Compound  Symmetry  System  observed  Functional  Result
Sn$_2$Zn$_2$Sb$_3$P  C2  -  -  r2SCAN+rVV10  bulk modulus B$_0$ 55 GPa
Li2PbGeS4  I-42m  -  -  r2SCAN  shear modulus of elasticity 20 GPa; modulus of elasticity in tension 51 GPa
MgLi$_2$GeO$_4$  Pc  -  -  r2SCAN  shear modulus of elasticity 46 GPa; modulus of elasticity in tension 117 GPa
famatinite (Cu$_3$SbS$_4$)  -  -  band gap = 0.74 eV (famatinite, 298 K)  HSE06  computed band-gap energy 0.42 eV
Cr6O11  P-1  -  -  HSE06  average volume per atom 9.6 Å^3/atom
Ca3Ti2O7  Cmc21  -  -  HSE06  Young's modulus E from the HSE06 hybrid functional 203 GPa; shear modulus of elasticity 79.5 GPa; K$_{HSE06}$ 153 GPa; Poisson ratio of the polycrystal 0.279
Pt$_{12}$Si$_5$  P4/n  -  -  r2SCAN  average volume per atom 14.8 Å^3/atom
Hg$_2$P$_2$O$_7$·2H$_2$O  P-1  (1 1 0) surface  -  r2SCAN+rVV10  ionization potential 7.46 eV